Calculated properties

## tetragonal MgBeSi₂As₄ (space group I4̄2m)
the RPA on the rivals' mixture (on r²SCAN's orbitals) results
RPA energy with respect to decomposition products: 68 meV per atom

## monoclinic CdBe₂Te₃ (space group Cc)
the RPA on the rivals' mixture (on r²SCAN's orbitals) results
RPA energy with respect to decomposition products: 33 meV per atom